r²SCAN+rVV10 gives a ferroelectric Pca2_1 ZrO$_2$(001) film sandwiched between Mo(110) electrodes under short-circuit conditions (8 cation planes thick, bcc Mo strained to fit the film, abrupt single-domain model, polarization counted from cubic fluorite, with 1 O removed for each outermost cation at its top interface, polarized away from the top interface) (remark: not checked against measurements) an electron barrier shift ΔΦ$_e$ at the upper interface (nonstoichiometric minus stoichiometric) of -0.21 eV.
RPBE on r²SCAN+rVV10 geometries predicts that a Pca2_1 Hf$_{0.5}$Zr$_{0.5}$O$_2$(111) ferroelectric capacitor with Rh(111) electrodes under short-circuit boundary conditions (6 cation planes thick, ordered alloy, fcc Rh strained to fit the film, abrupt single-domain model, polarization counted from cubic fluorite, with 1/2 F added for each outermost cation at its top interface, polarized toward the top interface) (remark: not checked against measurements; rough, as the potential in the film isn't linear; the film became distorted at an interface) has an electron barrier shift ΔΦ$_e$ at the upper interface (nonstoichiometric minus stoichiometric) of 0.32 eV.
TASK on r²SCAN+rVV10 geometries gives a shorted capacitor of polar (Pca21) ZrO2 (001) between Ti-ended TiN(111) electrodes (8 cation planes thick, rock-salt TiN strained to fit the film, abrupt single-domain model, polarization counted from cubic fluorite, with 1/2 O added for each outermost cation at its top interface, polarized away from the top interface) (remark: not checked against measurements; a band edge is near the Fermi level in r2SCAN+rVV10, so carriers may spill into the film; electrons in the film probably pin an interface's barrier; a band edge is near the Fermi level in r2SCAN+rVV10, so carriers may spill into the film in the reference capacitor; electrons in the film probably pin an interface's barrier in the reference capacitor) an electron barrier shift ΔΦ$_e$ at the upper interface (nonstoichiometric minus stoichiometric) of -0.31 eV.
r²SCAN+rVV10 gives an MFM capacitor at V = 0 (film: Pca21 Hf$_{0.5}$Zr$_{0.5}$O$_2$ (001), both electrodes: IrO$_2$ (100) with O termination) (8 cation planes thick, ordered alloy, rutile IrO2 strained to fit the film, abrupt single-domain model, polarization counted from cubic fluorite, with 1/2 N added for each outermost cation at its top interface, polarized away from the top interface) (remark: not checked against measurements; an electrode reconstructed; the reference film became distorted at an interface) an electron barrier shift ΔΦ$_e$ at the upper interface (nonstoichiometric minus stoichiometric) of -0.63 eV.
RPBE on r²SCAN+rVV10 geometries predicts that a Pca2_1 Hf$_{0.5}$Zr$_{0.5}$O$_2$(111) ferroelectric capacitor with Ir(111) electrodes under short-circuit boundary conditions (6 cation planes thick, ordered alloy, fcc Ir strained to fit the film, abrupt single-domain model, polarization counted from cubic fluorite, with 1/2 F added for each outermost cation at its top interface, polarized toward the top interface) (remark: not checked against measurements) has an electron barrier shift ΔΦ$_e$ at the upper interface (nonstoichiometric minus stoichiometric) of 0.18 eV.
LDA on r²SCAN+rVV10 geometries predicts that a shorted MIM capacitor with a wurtzite Al$_{0.67}$Sc$_{0.33}$N(0001) dielectric and Pt(111) electrodes (8 cation planes thick, ordered alloy with zigzag chains of the rarer cation, fcc Pt strained to fit the film, abrupt single-domain model, with Hf in place of all the outermost cations at its top interface, polarized toward the top interface) (remark: not checked against measurements) has an electron barrier shift ΔΦ$_e$ at the upper interface (nonstoichiometric minus stoichiometric) of -1.12 eV.
RPBE on r²SCAN+rVV10 geometries predicts that a shorted capacitor of wurtzite AlN (0001) between Pt(111) electrodes (8 cation planes thick, fcc Pt strained to fit the film, abrupt single-domain model, with 1/3 N removed for each outermost cation at its top interface, polarized away from the top interface) (remark: not checked against measurements; an electrode reconstructed; an electrode reconstructed in the reference capacitor) has an electron barrier shift ΔΦ$_e$ at the upper interface (nonstoichiometric minus stoichiometric) of -0.54 eV.